Calculated properties

| Compound | Space group | Case | Theory | Result | experiment |
|---|---|---|---|---|---|
| tetragonal Ta4Re5 | I4/mmm | - | PBE | calculated density 18.75 g/cm3; energy relative to the most stable decomposition products 73 meV atom⁻¹; cohesive energy per atom 8.27 eV atom⁻¹; D(EF) 0.53 per eV per atom | - |
| LuVO3 perovskite | - | - | r²SCAN+U | calculated density 8.31 g/cm3; energy relative to the most stable decomposition products -26 meV atom⁻¹ | - |
| orthorhombic LaRhGe | Pnma | - | r²SCAN | calculated density 8.52 g/cm3; energy relative to the most stable decomposition products 30 meV atom⁻¹; cohesive energy per atom 5.37 eV atom⁻¹; D(EF) 0.305 per eV per atom | - |
| tetragonal NaAlS2 | I4/mcm | - | r²SCAN+rVV10 | calculated density 2.42 g/cm3; energy relative to the most stable decomposition products 31 meV atom⁻¹; cohesive energy per atom 4.14 eV atom⁻¹ | - |
| rhombohedral Ra2LaBiO6 | R-3 | - | r²SCAN | calculated density 8.44 g/cm3; energy relative to the most stable decomposition products -100 meV atom⁻¹; cohesive energy per atom 5.15 eV atom⁻¹ | - |
| trigonal BiNb2S4 | P-3m1 | - | r²SCAN+rVV10 | calculated density 6.25 g/cm3; energy relative to the most stable decomposition products 107 meV atom⁻¹; cohesive energy per atom 5.06 eV atom⁻¹; D(EF) 0.50 per eV per atom | - |
| orthorhombic KLiFe2O4 | Ama2 | - | r²SCAN | calculated density 3.00 g/cm3; energy relative to the most stable decomposition products 21 meV atom⁻¹; cohesive energy per atom 4.74 eV atom⁻¹ | - |
| monoclinic PbFeVO5 | C2/c | - | r²SCAN+U | calculated density 6.09 g/cm3 | - |
| orthorhombic Na3CuFeO4 | C222_1 | - | r²SCAN | calculated density 3.66 g/cm3; energy relative to the most stable decomposition products 89 meV atom⁻¹; cohesive energy per atom 3.98 eV atom⁻¹ | - |
| rhombohedral CeMg2Ni8B | R-3m | - | r²SCAN | calculated density 7.51 g/cm3; energy relative to the most stable decomposition products 40 meV atom⁻¹; cohesive energy per atom 4.50 eV atom⁻¹; D(EF) 0.55 per eV per atom | - |
| orthorhombic CdClF | Pmn2_1 | - | r²SCAN | calculated density 4.96 g/cm3; cohesive energy per atom 2.97 eV atom⁻¹ | - |
| CaAu8 | P-31m | - | r²SCAN | calculated density 16.27 g/cm3; cohesive energy per atom 3.50 eV atom⁻¹; D(EF) 0.29 per eV per atom | - |
| cubic Zr3InN | Pm-3m | - | PBE | calculated density 7.24 g/cm3; cohesive energy per atom 6.10 eV atom⁻¹; D(EF) 0.82 per eV per atom | - |
| VI2 | Pbcn | - | r²SCAN+rVV10 | calculated density 5.47 g/cm3; cohesive energy per atom 3.38 eV atom⁻¹ | VI2 (P-3m1): density 5 g/cm³ (273 K), cohesive energy 3.4 eV per atom (heats of formation) |
| hexagonal CeZnSi | P6_3/mmc | - | PBE | calculated density 6.17 g/cm3; energy relative to the most stable decomposition products -37 meV atom⁻¹; cohesive energy per atom 3.91 eV atom⁻¹; D(EF) 1.72 per eV per atom | - |
| cubic Cs2HgNiBr6 | Fm-3m | - | r²SCAN+rVV10 | calculated density 5.45 g/cm3; energy relative to the most stable decomposition products 41 meV atom⁻¹; cohesive energy per atom 2.80 eV atom⁻¹ | - |
| monoclinic NaInF4 | P2/c | - | r²SCAN | calculated density 4.27 g/cm3 | - |
| rhombohedral LiCu3S2 | R3m | NM calculation | r²SCAN+rVV10 | calculated density 5.19 g/cm3; cohesive energy per atom 3.84 eV atom⁻¹ | - |
| Hf2SnS6 | P-3m1 | no spin | PBE | calculated density 4.60 g/cm3; cohesive energy per atom 4.99 eV atom⁻¹ | - |
| ZrAsH | P63/mmc | - | PBE | calculated density 6.58 g/cm3; energy relative to the most stable decomposition products -44 meV atom⁻¹; cohesive energy per atom 4.63 eV atom⁻¹; D(EF) 0.01 per eV per atom | - |
| rhombohedral Rb7Pt6Sb4 | R-3m | - | r²SCAN | calculated density 7.23 g/cm3; cohesive energy per atom 3.34 eV atom⁻¹; D(EF) 0.46 per eV per atom | - |
| tetragonal Ra2CoF6 | I4/mmm | - | r²SCAN+U | calculated density 7.20 g/cm3; energy relative to the most stable decomposition products -8 meV atom⁻¹ | - |
| rhombohedral NiFe2NbO6 | R3 | - | r²SCAN | calculated density 5.68 g/cm3; cohesive energy per atom 5.68 eV atom⁻¹ | - |
| Mn4TaS8 | C2/m | - | r²SCAN | calculated density 4.34 g/cm3; energy relative to the most stable decomposition products 90 meV atom⁻¹; cohesive energy per atom 4.32 eV atom⁻¹; D(EF) 0.20 per eV per atom | - |
| monoclinic EuTeS3 | P2_1/m | - | r²SCAN+D3 | calculated density 4.95 g/cm3; energy relative to the most stable decomposition products 86 meV atom⁻¹; D(EF) 0.53 per eV per atom | - |
| monoclinic Os3Be7B7 | Cm | - | r²SCAN | calculated density 8.64 g/cm3; cohesive energy per atom 5.64 eV atom⁻¹; D(EF) 0.17 per eV per atom | - |
| trigonal Ta2N | P-3m1 | - | r²SCAN | calculated density 15.59 g/cm3; cohesive energy per atom 7.81 eV atom⁻¹; D(EF) 0.375 per eV per atom | Ta2N (P63/mmc): cohesive energy 7.98 eV per atom (atomization enthalpy at 298 K, thermochemical cycle); Ta2N (hexagonal): density 15.81 g/cm³ |
| cubic Yb3SnN | Pm-3m | - | r²SCAN | calculated density 9.93 g/cm3; energy relative to the most stable decomposition products -89 meV atom⁻¹; cohesive energy per atom 4.03 eV atom⁻¹; D(EF) 2.63 per eV per atom | - |
| triclinic Cs4NiO5 | P-1 | - | r²SCAN+U | calculated density 4.52 g/cm3; energy relative to the most stable decomposition products 17 meV atom⁻¹ | - |
| orthorhombic Rb4CO2(C2O4)2 | Amm2 | - | r²SCAN | calculated density 2.99 g/cm3; cohesive energy per atom 5.25 eV atom⁻¹ | - |
| double perovskite Cs2NaLaCl6 | - | - | r²SCAN | calculated density 3.20 g/cm3; energy relative to the most stable decomposition products 10 meV atom⁻¹; cohesive energy per atom 3.88 eV atom⁻¹ | Cs2NaLaCl6 (elpasolite, Fm-3m): density 3.26 g/cm³ (single crystal, Ce-doped) |
| hexagonal LuAuSi | P-6m2 | - | r²SCAN | calculated density 11.66 g/cm3; cohesive energy per atom 4.96 eV atom⁻¹; D(EF) 0.14 per eV per atom | - |